Zr5In [P-62m]
functional: PBEsol
V/N: 22.1 Å³/atom

AuAgPt$_{2}$ [P2/m, no. 10], +1% biaxial strain in the (001) plane
functional: SOGGA
electronic DOS in a window of about ±0.2 eV centered on the Fermi energy: 0.540 states/eV per atom
average Fermi velocity: 5.711 10⁵ m/s
energy relative to the unstrained structure: 3.656 meV atom⁻¹
average in-plane normal stress (+ tensile, − compressive): 3.519 GPa

ordered In$_{0.5}$Ga$_{0.5}$AsO$_{4}$ [P$\bar{1}$, no. 2]
functional: SCAN
calculated min. direct gap: 1.369 eV

ordered HgSe$_{0.4}$Te$_{0.6}$ [R3m, no. 160]
functional: PET-MAD-S 1.6 (machine-learned potential)
V/N: 33.2 Å³/atom